Computed values

crystal	symmetry	system	method	remark	surface energy [J/m^2]
Zn2As3I	C2/c	(001) surface, 15.4 Å film	LDA	doubtful: it includes the strain energy of another functional's geometry	0.90